Simulation summary

| Crystal | Symmetry | Case | Theory | Remark | Electron affinity χ [eV] |
|---|---|---|---|---|---|
| (11$\bar{2}$0)-oriented rhombohedral Al$_{5}$P$_{3}$N$_{2}$ surface | R3m, rhombohedral | 7.2 Å thin film | HSE | - | 3.61 |
| (11$\bar{2}$0)-oriented rhombohedral HgCdSeTe surface | R3m, rhombohedral | 9.1 Å thin film | PW91 | - | 4.15 |
| (11$\bar{2}$0)-oriented trigonal MoSnSrO$_{6}$ surface | P312, trigonal | 10.7 Å thin film | GGA-PBEsol | - | 5.36 |
| InScN$_{2}$ | - | (100)-oriented film, thickness ≈ 10 Å, indexed as {110} in the underlying cubic cell, Y substituted for the outermost Sc | vdW-DF-cx | - | 3.32 |
| Ge3C | - | (11-20) film, about 7 Å thick, with Sn for the outermost Ge | GGA-PBE | - | 4.13 |
| (11$\bar{2}$0)-oriented rhombohedral Zn$_{5}$S$_{3}$Se$_{2}$ surface | R3m, rhombohedral | 5.7 Å thin film | DFT-LDA | - | 3.77 |
| NaBiAsBr | R3m | sheet, 1 layer | DFT-LDA | doubtful | 4.04 |
| NaNO2 | Imm2 | (010) surface, 5.4 Å film | GGA-PBE | - | 3.86 |